Relaxed structures from a DFT study of these cases:
- the etch step (*Ge)(*Si)GeF2 + F2(g) → (*Si)GeF3 + *GeF (F2 breaking the Ge-Ge back bond; once the site has reacted with 1 F2) on Si0.5Ge0.5(100)-(2×1), with one F on each dimer atom
- the etch step F2(g) → F (on a further Ge and a further Ge) + F (on the site's own Ge), with the surface's Ge-Ge and Ge-F parted, and Ge-F formed (the first reaction of F2 near the Ge-Ge back bond of (*Ge)(*Si)GeF2; once the site has reacted with 1 F2) on Si0.5Ge0.5(100)-(2×1), with one F on each dimer atom

They can include metastable forms, forms that only their symmetry keeps from distorting, and reference structures, such as a clean host or a free molecule. Many lattices were held, and may come from another functional. Learned potentials proposed many of the starting structures, and made any amorphous part.

A slab (12 F, 28 Ge, 16 H and 28 Si atoms), relaxed in r2SCAN+rVV10 with the first 32 atoms held:
84
Lattice="11.0667 0 0 0 11.0667 0 0 0 25" pbc="T T F"
H 3.598 0.842 6.015
H 9.121 0.841 6.005
H 4.704 1.916 6.021
H 10.257 1.954 6.036
H 0.807 3.582 6.037
H 6.372 3.599 6.016
H 1.93 4.685 6.029
H 7.483 4.721 6.046
H 9.133 6.326 6.044
H 3.584 6.371 6
H 4.724 7.489 6.036
H 10.237 7.505 6.044
H 0.831 9.102 6.049
H 6.342 9.119 6.042
H 1.928 10.234 6.016
H 7.467 10.225 6.018
Ge 2.767 0 6.959
Ge 8.3 0 6.959
Si 0 2.767 6.959
Ge 5.533 2.767 6.959
Ge 2.767 5.533 6.959
Si 8.3 5.533 6.959
Si 0 8.3 6.959
Si 5.533 8.3 6.959
Si 1.383 1.383 8.343
Ge 6.917 1.383 8.343
Si 4.15 4.15 8.343
Ge 9.683 4.15 8.343
Si 1.383 6.917 8.343
Si 6.917 6.917 8.343
Ge 4.15 9.683 8.343
Ge 9.683 9.683 8.343
Si 2.732 2.788 9.677
Si 0.05 5.518 9.702
Ge 5.544 5.521 9.729
Ge 2.747 8.293 9.735
Si 8.274 8.293 9.678
Si 5.517 11.061 9.718
Ge 0.006 0.046 9.776
Ge 8.334 2.745 9.804
Ge 9.677 6.904 11.016
Ge 4.056 1.339 11.056
Si 1.376 4.12 11.099
Si 6.919 4.142 11.107
Si 1.402 9.7 11.09
Ge 6.904 9.675 11.099
Si 9.741 1.415 11.246
Ge 4.171 6.947 11.184
Ge 5.488 2.731 12.426
Si 8.3 5.527 12.389
Ge 11.059 8.353 12.425
Ge 2.688 5.547 12.536
Si 2.724 10.997 12.497
Ge 8.29 0.008 12.566
Si 0.093 2.783 12.594
Si 5.583 8.315 12.579
Ge 4.34 4.346 13.842
Si 7.008 6.878 13.817
Si 1.388 1.264 13.925
Ge 9.701 4.239 13.878
Si 9.665 9.63 13.868
Si 4.227 9.76 13.861
Ge 6.883 1.456 13.966
Ge 1.275 6.956 13.951
Ge 7.797 3.389 15.131
F 3.345 3.53 15.141
Ge 8.801 7.785 15.096
Si 10.819 0.089 15.161
Si 5.215 0.341 15.215
Si 6.139 5.188 15.157
Si 10.54 6.046 15.191
Ge 2.962 8.204 15.179
F 4.193 6.917 15.302
F 9.776 1.255 15.521
Ge 3.071 1.402 15.654
F 2.609 10.765 16.108
F 0.122 10.49 16.541
F 5.769 10.786 16.573
F 5.855 5.468 16.691
F 10.893 5.631 16.684
F 8.247 8.242 16.686
F 8.151 3.056 16.804
F 2.527 8.277 16.839
F 2.701 2.113 17.177

A slab (12 F, 28 Ge, 16 H and 28 Si atoms), relaxed in r2SCAN+rVV10 with the first 32 atoms held:
84
Lattice="11.0667 0 0 0 11.0667 0 0 0 25" pbc="T T F"
H 3.598 0.842 6.015
H 9.121 0.841 6.005
H 4.704 1.916 6.021
H 10.257 1.954 6.036
H 0.807 3.582 6.037
H 6.372 3.599 6.016
H 1.93 4.685 6.029
H 7.483 4.721 6.046
H 9.133 6.326 6.044
H 3.584 6.371 6
H 4.724 7.489 6.036
H 10.237 7.505 6.044
H 0.831 9.102 6.049
H 6.342 9.119 6.042
H 1.928 10.234 6.016
H 7.467 10.225 6.018
Ge 2.767 0 6.959
Ge 8.3 0 6.959
Si 0 2.767 6.959
Ge 5.533 2.767 6.959
Ge 2.767 5.533 6.959
Si 8.3 5.533 6.959
Si 0 8.3 6.959
Si 5.533 8.3 6.959
Si 1.383 1.383 8.343
Ge 6.917 1.383 8.343
Si 4.15 4.15 8.343
Ge 9.683 4.15 8.343
Si 1.383 6.917 8.343
Si 6.917 6.917 8.343
Ge 4.15 9.683 8.343
Ge 9.683 9.683 8.343
Si 2.734 2.793 9.673
Si 0.052 5.527 9.701
Ge 5.533 5.531 9.739
Ge 2.753 8.276 9.746
Si 8.278 8.289 9.685
Si 5.534 11.056 9.716
Ge 11.063 0.044 9.769
Ge 8.32 2.751 9.79
Ge 4.106 1.374 11.035
Ge 9.692 6.914 11.029
Si 1.38 4.136 11.092
Si 6.929 4.161 11.094
Si 1.399 9.696 11.073
Ge 6.905 9.66 11.116
Si 9.708 1.41 11.218
Ge 4.15 6.919 11.233
Ge 5.522 2.777 12.429
Si 8.293 5.544 12.385
Ge 0.02 8.351 12.45
Si 2.734 11.03 12.42
Si 0.047 2.799 12.519
Ge 2.719 5.463 12.614
Si 5.561 8.318 12.601
Ge 8.302 11.058 12.58
Si 1.423 1.356 13.794
Si 6.96 6.847 13.829
Si 4.159 9.787 13.838
Ge 9.667 4.213 13.86
Si 9.709 9.653 13.899
Ge 6.846 1.396 13.963
Ge 4.215 4.118 14.018
Ge 1.263 6.898 13.979
Si 0.003 0.042 15.115
Ge 3.257 2.17 15.134
Ge 7.769 3.329 15.114
Si 6.079 5.111 15.142
Ge 8.772 7.788 15.08
Si 5.018 0.446 15.163
Si 10.481 6.025 15.184
Ge 2.952 8.188 15.163
F 4.241 6.965 15.276
F 10.144 1.011 15.972
F 0.915 10.262 16.113
F 5.368 11.058 16.649
F 5.933 5.45 16.692
F 10.772 5.623 16.699
F 8.269 8.241 16.692
F 2.702 2.461 16.765
F 8.188 3.006 16.778
F 2.754 8.497 16.846
F 2.108 5.347 17.096
F 3.486 5.216 17.353

A slab (12 F, 28 Ge, 16 H and 28 Si atoms), relaxed in r2SCAN+rVV10 with the first 32 atoms held:
84
Lattice="11.0667 0 0 0 11.0667 0 0 0 25" pbc="T T F"
H 3.598 0.842 6.015
H 9.121 0.841 6.005
H 4.704 1.916 6.021
H 10.257 1.954 6.036
H 0.807 3.582 6.037
H 6.372 3.599 6.016
H 1.93 4.685 6.029
H 7.483 4.721 6.046
H 9.133 6.326 6.044
H 3.584 6.371 6
H 4.724 7.489 6.036
H 10.237 7.505 6.044
H 0.831 9.102 6.049
H 6.342 9.119 6.042
H 1.928 10.234 6.016
H 7.467 10.225 6.018
Ge 2.767 0 6.959
Ge 8.3 0 6.959
Si 0 2.767 6.959
Ge 5.533 2.767 6.959
Ge 2.767 5.533 6.959
Si 8.3 5.533 6.959
Si 0 8.3 6.959
Si 5.533 8.3 6.959
Si 1.383 1.383 8.343
Ge 6.917 1.383 8.343
Si 4.15 4.15 8.343
Ge 9.683 4.15 8.343
Si 1.383 6.917 8.343
Si 6.917 6.917 8.343
Ge 4.15 9.683 8.343
Ge 9.683 9.683 8.343
Si 2.734 2.792 9.674
Si 0.046 5.528 9.704
Ge 5.541 5.519 9.734
Ge 2.751 8.28 9.739
Si 8.286 8.285 9.683
Si 5.535 11.056 9.714
Ge 11.065 0.046 9.77
Ge 8.322 2.749 9.802
Ge 4.075 1.343 11.039
Ge 9.688 6.91 11.044
Si 1.385 4.141 11.089
Si 6.923 4.154 11.119
Si 1.38 9.681 11.07
Ge 6.918 9.668 11.101
Si 9.719 1.412 11.236
Ge 4.17 6.927 11.204
Ge 5.482 2.742 12.442
Si 8.291 5.541 12.413
Si 2.746 10.961 12.433
Si 0.057 2.818 12.541
Ge 0.023 8.343 12.469
Ge 8.288 0.007 12.59
Ge 2.622 5.579 12.59
Si 5.593 8.316 12.573
Si 1.389 1.275 13.768
Ge 4.363 4.415 13.838
Si 4.159 9.674 13.843
Ge 9.7 4.249 13.892
Si 7.01 6.909 13.855
Si 9.686 9.646 13.892
Ge 6.841 1.431 13.994
Ge 1.365 7.075 14.08
Si 10.987 0.044 15.119
Ge 7.801 3.361 15.145
Ge 8.829 7.793 15.127
Si 5.144 0.247 15.179
Si 6.169 5.2 15.193
Si 10.586 6.061 15.184
F 3.503 3.454 15.332
Ge 3.112 1.62 15.409
Ge 3.336 7.993 15.439
F 10.035 1.117 15.818
F 3.398 6.223 15.773
F 5.122 8.002 15.792
F 0.751 10.367 16.245
F 5.593 10.855 16.63
F 5.859 5.431 16.726
F 10.881 5.613 16.683
F 8.327 8.253 16.733
F 8.16 3.015 16.814
F 2.736 8.655 16.91
F 2.496 1.665 17.017

A slab (12 F, 28 Ge, 16 H and 28 Si atoms), relaxed in r2SCAN+rVV10 with the first 32 atoms held:
84
Lattice="11.0667 0 0 0 11.0667 0 0 0 25" pbc="T T F"
H 3.598 0.842 6.015
H 9.121 0.841 6.005
H 4.704 1.916 6.021
H 10.257 1.954 6.036
H 0.807 3.582 6.037
H 6.372 3.599 6.016
H 1.93 4.685 6.029
H 7.483 4.721 6.046
H 9.133 6.326 6.044
H 3.584 6.371 6
H 4.724 7.489 6.036
H 10.237 7.505 6.044
H 0.831 9.102 6.049
H 6.342 9.119 6.042
H 1.928 10.234 6.016
H 7.467 10.225 6.018
Ge 2.767 0 6.959
Ge 8.3 0 6.959
Si 0 2.767 6.959
Ge 5.533 2.767 6.959
Ge 2.767 5.533 6.959
Si 8.3 5.533 6.959
Si 0 8.3 6.959
Si 5.533 8.3 6.959
Si 1.383 1.383 8.343
Ge 6.917 1.383 8.343
Si 4.15 4.15 8.343
Ge 9.683 4.15 8.343
Si 1.383 6.917 8.343
Si 6.917 6.917 8.343
Ge 4.15 9.683 8.343
Ge 9.683 9.683 8.343
Si 2.737 2.787 9.69
Si 0.047 5.524 9.702
Ge 5.541 5.528 9.735
Ge 2.756 8.278 9.746
Si 8.26 8.299 9.661
Si 5.531 11.057 9.723
Ge 0.004 0.045 9.768
Ge 8.328 2.747 9.797
Ge 9.619 6.885 10.984
Ge 4.085 1.334 11.068
Si 1.389 4.155 11.107
Si 6.924 4.152 11.097
Si 1.378 9.672 11.075
Ge 6.936 9.683 11.114
Si 9.728 1.412 11.227
Ge 4.188 6.948 11.224
Ge 5.523 2.76 12.421
Si 8.26 5.545 12.411
Ge 10.987 8.328 12.364
Si 0.067 2.798 12.535
Si 2.701 10.975 12.469
Ge 2.768 5.5 12.605
Si 5.619 8.331 12.597
Ge 8.342 11.056 12.608
Si 1.422 1.337 13.831
Ge 1.154 6.871 13.847
Si 4.262 9.822 13.828
Ge 9.684 4.232 13.856
Si 6.963 6.865 13.895
Si 9.74 9.626 13.929
Ge 6.91 1.447 13.96
Ge 4.227 4.121 13.991
F 1.775 8.316 14.801
Si 5.082 0.523 15.133
Ge 3.271 2.19 15.119
Ge 7.797 3.374 15.132
Ge 8.792 7.784 15.148
Si 11.039 0.066 15.168
Si 6.055 5.108 15.164
Si 10.493 6.013 15.218
F 3.603 6.691 15.444
Ge 3.863 8.414 15.696
F 9.989 1.095 15.794
F 5.559 8.255 16.145
F 0.772 10.47 16.36
F 5.362 0.063 16.633
F 5.776 5.415 16.696
F 10.901 5.586 16.692
F 2.751 2.531 16.75
F 8.21 3.056 16.796
F 8.402 8.245 16.781
F 3.088 8.796 17.165
